First-principles data

| formula | case | functional | work function [eV] |
|---|---|---|---|
| Bi₃SbTe₆ | As dopant on a Te site (As_Te) (site 4 of 6) in a sheet, 1 in 12 | GGA-PBE | 5.22 |